Calculated properties

- MgNiSn (F-43m): r2SCAN meta-GGA solar absorptance of a flat surface 31 %, plasmonic quality factor −ε1/ε2 at 633 nm 0.77, reflectance R at λ = 633 nm 61 %, visible light transmittance of a film 10 nm thick 44 %, polarised reflectance contrast ΔR at 633 nm 0 points, median-to-maximum ratio of the plasma frequencies along the three principal axes 1